DFT results

With DFT (PBEsol), we obtain for hexagonal Hf5Ge3B [P6_3/mcm] a volume of 16.9 Å³/atom.
Calculations on tetragonal CsZr3Te2 [P4/nmm] with rev-vdW-DF2 yield a formation energy of -0.70 eV/atom.
Calculations on hexagonal Hf3Tl2B4 [P-6m2] with r2SCAN meta-GGA yield a calculated band gap of 0.00 eV.
Calculations on orthorhombic CsCeZnSe2S [Cmcm] with r2SCAN meta-GGA yield a formation energy of -1.69 eV/atom.
Calculations on the (010) facet of orthorhombic Al5Ge [Cmmm] with r2SCAN meta-GGA yield a work function of 4.39 eV.
With DFT (PBEsol), we obtain for trigonal Ti9Hg2C6F4 [P-31m] a volume of 14.1 Å³/atom.
With r²SCAN+rVV10, we obtain for Ca4Zn4As2Te3Se2 [P-3m1] a magnetic moment of 0.00 μB/atom.
Calculations on a K substitutional on Ba (K(Ba)) in cubic Ba2TiSnO6 [Fm-3m] with r²SCAN, against HSE06's band edges yield a dopant acceptor level above the valence-band top of 0.44 eV and a defect's deepest level, from the nearer band edge of 0.44 eV.
Calculations on NbW2B [Cmcm] with r2SCAN meta-GGA yield a bulk modulus of 300 GPa.
Calculations on ScZr6TaC8 [Fm-3m] with r2SCAN meta-GGA yield a calculated band gap of 0.00 eV.
Calculations on orthorhombic Cu2CoSiO4 [Pmn2_1] with r²SCAN+U yield a largest atomic moment of 2.50 μB, a magnetisation of 0.00 T and a lead of parallel spins over the best other order of -2 meV per magnetic atom.
With HSE06 hybrid DFT, we obtain for monoclinic Mg3HfO2(BO3)2 [P2_1/c] a calculated band gap of 6.52 eV.
With DFT (PBEsol), we obtain for triclinic TlVMoO6 [P-1] a density of 5.47 g/cm³ and an energy above competing phases of 8 meV/atom.
Calculations on orthorhombic Y3Si [Pnma] with r2SCAN meta-GGA yield a density of 4.36 g/cm³, an energy above competing phases of 24 meV/atom, a cohesive energy of 4.76 eV/atom and a states at Fermi level of 0.41 per eV per atom.
Calculations on tetragonal Rb2CdO2 [I4/mmm] with G0W0@r²SCAN (with r²SCAN's spin-orbit coupling added) yield a calculated least direct gap by G0W0 with spin-orbit coupling of 3.82 eV and a calculated excess of the least direct gap over the band gap by G0W0 with spin-orbit coupling of 0.00 eV.
Calculations on monoclinic Hf7Ge8 [P2_1] with DFT (PBEsol) yield a shear modulus of 60 GPa and a Young's modulus of 154 GPa.
Calculations on a S substitutional on Cl (S(Cl)) in trigonal Si2PNCl2 [P3] with r²SCAN+rVV10, against HSE06's band edges yield a defect's acceptor level, above the valence-band top of 2.18 eV, a defect's deepest level, from the nearer band edge of 1.57 eV, a peak energy of the acceptor's emission of 1.02 eV and a defect's classical barrier to capture of 0.47 eV.
Calculations on orthorhombic YPb2Sn [Cmcm] with r2SCAN meta-GGA yield an energy above competing phases of 32 meV/atom and a states at Fermi level of 0.44 per eV per atom.
With r2SCAN meta-GGA, we obtain for cubic Ni7Pt24Pb [Pm-3m] a volume of 14.7 Å³/atom.
With r2SCAN meta-GGA, we obtain for cubic Ba2YTcO6 [Fm-3m] a bulk modulus of 150 GPa.
Calculations on triclinic Sm9Fe8Ge12O48 [P1] with r²SCAN+U (remark: 4f moments left out; the magnetic order is undecided) yield a largest atomic moment of 4.00 μB, a magnetisation of 0.00 T and a lead of parallel spins over the best other order of -6 meV per magnetic atom.
With r2SCAN meta-GGA, we obtain for monoclinic Ni11Ir2B12 [C2/m] a density of 9.18 g/cm³, a cohesive energy of 5.80 eV/atom and a states at Fermi level of 0.323 per eV per atom.
Calculations on InGaP2 [P-42c] with r2SCAN meta-GGA yield an electronic permittivity by r2SCAN of 9.63.
With r²SCAN with spin-orbit coupling, ΔSCF scaled to measurement, we obtain for Sr4La5In5Ta2O24 [P-1] (ion: Bi3+, site: La1) an energy of Bi³⁺'s A band in absorption of 3.27 eV and an energy of Bi³⁺'s emission of 2.93 eV.